tetragonal CdPbSe₂ (cadmium lead selenide) in P4/mmm; r2SCAN; E_form: -0.6 eV atom⁻¹
CaZnAsH in R-3m; PET-MAD-S 1.6 (machine-learned potential); E_form: -0.8 eV atom⁻¹